AIS [P3m1] was studied in r2SCAN, where its density ρ equals 5.49 g cm⁻³, its E_hull (compound itself excluded from the hull) equals 30 meV/atom and its cohesive energy per atom equals 3.34 eV atom⁻¹. In experiments on AgInS2 (chalcopyrite, I-42d), the density is 5 g/cm³ (X-ray). Within r2SCAN, YThB5 [Pnma] is found to have a formation enthalpy of -0.62 eV atom⁻¹.